| compound | space group | theory | closest Ir–Zn contact distance [angstrom] | closest Au–Zn contact distance [angstrom] |
|---|---|---|---|---|
| AuIr3Zn4 | I4/mmm, no. 139 | DFT (r2SCAN) | 2.57 | 2.66 |